DFT results

[r²SCAN on HSE06 geometries] ZB GaAs, complex of a gallium vacancy and silicon on the gallium site, charge 0, spin 1, about C1 symmetry, nucleus: As with 3 Ga at 2.44 to 2.46 Å, 3.91 Å from the atom with the most spin (remark: the ground state is unsure; the isotropic part lacks core polarization; in a test radical the isotropic part was over 25% off the all-electron value): Fermi contact hyperfine constant of ⁷⁵As = 162 MHz, ⁷⁵As dipolar hyperfine coupling A_dip (A∥ = A_iso + 2A_dip) = 71.7 MHz